Computed values

* Si6C5Ge [#25], neutral antisite Ge on the C sublattice (site 1 of 3), 48-atom cell, from the pure elements: PET-MAD-S 1.6 (machine-learned potential) ΔE_f 3.87 eV
* wurtzite aluminum monophosphide(10-10) slab, 16.7 Å film: PBE+D3 E_vac − E_CBM 3.84 eV
* zinc-blende indium monoantimonide(110) slab, 9.4 Å film: PBE E_surf 0.35 J m⁻²
* Na2Ag3Cl5 [C2/m]: r2SCAN electron band mass 0.34 mₑ
* TiNbSi4 [#38]: PBEsol near-Fermi-level density of states (DOS, window half-width ≈ 0.2 eV) 0.414 states/eV per atom
* InGaAlP3 [Cm], (010) surface, 3.9 Å film: r2SCAN+D3(BJ) E_vac − E_CBM 3.58 eV
* Cd4ZnHgTe6 [#6]: PET-OMAD-S (machine-learned potential) compression modulus 41 GPa
* α-cristobalite SiO2 [P41212], (001) surface, 8.9 Å film: WC E_vac − E_VBM 7.88 eV [expt.: SiO2 (amorphous): ionisation energy 9.4 eV]
* GeBiSbTe4 [P21/m]: rev-vdW-DF2 harmonic mean of the directional hole effective masses 0.067 mₑ
* cubic europous fluoride: PBEsol average Fermi velocity 0.838 10⁵ m/s, largest local magnetic moment (spin contribution) 6.663 μB
* TiSn2Se6 [#148]: PBE+D3(BJ) formation enthalpy -0.54 eV/atom
* 4H-carborundum, P on the C site (site 2 of 2), under -1% of biaxial strain in the (0001) plane, 1 in 16: PBE lattice parameter a 3.063 angstrom, c-axis length 10.33 angstrom, average nearest-neighbor distance at the 4-coordinate dopant site 2.156 angstrom, volume change per atom 1.750 %
* Co3Pt2Ni3 [#115], Cu on the Ni site (next to 4 Co, 4 Ni and 4 Pt), under +0.8% of biaxial strain in the (001) plane, 16.7% Cu: LDA lattice parameter a 3.598 angstrom, c-axis length 7.081 angstrom, average nearest-neighbor distance at the 12-coordinate dopant site 2.553 angstrom, volume change per atom 0.307 %
* Sc2AlIn3N6 [#8]: PBEsol mean bond length at the Sc site for 4-fold coordination 2.106 angstrom, mean bond length at the Al site for 4-fold coordination 1.930 angstrom
* Ni2AgSn [R-3m], under +1.6% of biaxial strain in the (111) plane: rev-vdW-DF2 near-Fermi-level density of states (DOS, window half-width ≈ 0.4 eV) 0.615 states/eV per atom
* Mg2Cl3Br [#187]: PET-OMAD-S (machine-learned potential) average volume per atom 26.4 Å³ per atom
* rock-salt sodium hydride: PBEsol lattice parameter a 4.791 angstrom, mass per unit volume 1.449 g/cm^3, mean distance to the closest neighbouring atom 2.396 angstrom, mean bond length at the Na site for 6-fold coordination 2.396 angstrom [expt.: a = 4.879 Å (fcc), density 1.36 g/cm³ (rock-salt)]
* cubic perovskite strontium hafnium oxide, neutral O self-interstitial, 40-atom cell: PBE maximum host-atom displacement 0.388 angstrom
* zinc-blende MgSe [F-43m], (110) surface, 8.4 Å film: HSE06@PBE E_vac − E_VBM 6.95 eV
* Co2Ni2AlIn3 [I4mm]: RPBE (remark: doubtful: it includes the strain energy of another functional's geometry) formation enthalpy -0.03 eV/atom
* Ta2TiC3 [#139], neutral C-site vacancy (next to 5 Ta and 1 Ti), 30-atom cell: PBEsol near-Fermi-level density of states (DOS, window half-width ≈ 0.4 eV) 0.306 states/eV per atom
* ZrSiC2 [#156], vanadium on the Zr site (site 3 of 3), 16.7% V: PBEsol (remark: doubtful: the moment doesn't fit the electron count, so bands are partly filled on this k-mesh) calculated HOMO-LUMO energy gap ΔE_HL 0.000 eV, calculated widest DOS gap near the Fermi level E_F 0.204 eV
* SnSi2Ge3 [#8], Ta on the Sn site, 1 in 5: PBEsol lattice parameter a 7.011 angstrom, lattice constant b 12.16 angstrom, c-axis length 3.924 angstrom, average nearest-neighbor distance at the 4-coordinate dopant site 2.543 angstrom, volume change per atom -1.480 %
* GeSb2Se2Te2, P on the Te site (3-fold site) in a sheet, 1 in 8: HSE06 (remark: doubtful) total spin magnetic moment of the cell 1 μB
* SnPtS2Se2 [#10], sheet, 2 layers: PBE+D3(BJ) E_vac − E_VBM 5.61 eV
* BaSr3F4Cl4 [#107]: PBE+SOC (remark: doubtful: it includes the strain energy of another functional's geometry) formation enthalpy -3.58 eV/atom
* RuIr [#164]: PBEsol average volume per atom 13.7 Å³ per atom
* rock-salt baria [#225], neutral Ba-site vacancy, 32-atom cell, Ba-rich: r2SCAN ΔE_f 6.96 eV
* ZrTiSi2 [#31]: PET-OMat-S (machine-learned potential) average volume per atom 16.4 Å³ per atom
* LiNbO3-type manganese metastannate, Bi on the Sn site, 1 in 8: PW91 total spin magnetic moment of the cell 0.984 μB, largest local magnetic moment (spin contribution) 4.300 μB
* IrO2 [P42/mnm], (100) surface, 9.1 Å film: PBEsol near-Fermi-level density of states (DOS, window half-width ≈ 0.2 eV) 0.759 states/eV per atom
* YScTa2O8 [P2]: r2SCAN mean bond length at the Sc site for 6-fold coordination 2.152 angstrom, mean bond length at the Y site for 6-fold coordination 2.259 angstrom